First-principles data

1. TiCoPtAl (space group I4̄m2), point defect Hf_Ti, substitution level 1/8: r2SCAN meta-GGA lattice constant a 3.945 Å, lattice constant c 7.057 Å, mean distance from the doped site to its 12 nearest neighbours 2.740 Å, change in volume per atom 1.263 %